DFT results

Calculations on Al3Sc (scandium trialuminide) [Pm-3m] (Sc-rich by 0.2 at.%) with RPBE + transition-state theory with r2SCAN vibrations (remark: the same calculation in r2SCAN missed its lab check on diffusion in compounds; a lower path may exist) yield an activation energy for net-transport (not tracer) diffusion of Sc at 300 °C of 1.68 eV, a log₁₀ of the Sc diffusivity for net mass transport (not the tracer diffusivity) in cm²/s at 100 °C of -27.1, a log₁₀ of the Sc diffusivity for net mass transport (not the tracer diffusivity) in cm²/s at 300 °C of -19.1 and a log₁₀ of the Sc diffusivity for net mass transport (not the tracer diffusivity) in cm²/s at 400 °C of -16.9.
Calculations on ScSi (scandium monosilicide) [Cmcm] (Si-rich by 0.2 at.%) with r2SCAN + transition-state theory with r2SCAN vibrations (remark: this method missed its lab check on diffusion in compounds; a lower path may exist) yield an Arrhenius activation energy of the b-axis net-transport diffusion coefficient (not the tracer one) of Sc at 300 °C of 2.46 eV, a base-10 logarithm of the net-transport diffusion coefficient of scandium along [010], as distinct from its tracer value, in cm²/s at 100 °C of -37.6, a base-10 logarithm of the net-transport diffusion coefficient of scandium along [010], as distinct from its tracer value, in cm²/s at 300 °C of -26.1, a base-10 logarithm of the net-transport diffusion coefficient of scandium along [010], as distinct from its tracer value, in cm²/s at 400 °C of -22.9, a pre-exponential D0 for net mass transport of Sc along [010], non-tracer of 3e-05 cm²/s and a b-axis diffusion activation volume of Sc for net transport, not tracer diffusion of 1.28 atomic volumes.
Calculations on ScAl [Pm-3m] (no deviation from stoichiometry) with RPBE + transition-state theory with r2SCAN vibrations (remark: the same calculation in r2SCAN missed its lab check on diffusion in compounds; a lower path may exist) yield an activation energy for net-transport (not tracer) diffusion of Sc at 300 °C of 1.95 eV, a log₁₀ of the Sc diffusivity for net mass transport (not the tracer diffusivity) in cm²/s at 100 °C of -27.4, a log₁₀ of the Sc diffusivity for net mass transport (not the tracer diffusivity) in cm²/s at 300 °C of -18.1 and a log₁₀ of the Sc diffusivity for net mass transport (not the tracer diffusivity) in cm²/s at 400 °C of -15.6.
Calculations on Al2Sc [Fd-3m] (Sc-rich by 0.2 at.%) with r2SCAN + transition-state theory with r2SCAN vibrations (remark: this method missed its lab check on diffusion in compounds; a lower path may exist) yield an activation energy for net-transport (not tracer) diffusion of Sc at 300 °C of 1.73 eV, a log₁₀ of the Sc diffusivity for net mass transport (not the tracer diffusivity) in cm²/s at 100 °C of -28.0, a log₁₀ of the Sc diffusivity for net mass transport (not the tracer diffusivity) in cm²/s at 300 °C of -19.8, a log₁₀ of the Sc diffusivity for net mass transport (not the tracer diffusivity) in cm²/s at 400 °C of -17.5, a frequency factor D0 for net Sc transport (not the tracer value) of 3e-05 cm²/s and a Va of D_Sc (net-transport diffusivity, not tracer) of 0.58 atomic volumes.